| Formula | Space group | System | Functional | Density of states within about 0.4 eV of the Fermi level [states/eV per atom] |
|---|---|---|---|---|
| W3Ge | Pm-3n | neutral C interstitial, 32-atom cell | r2SCAN | 0.454 |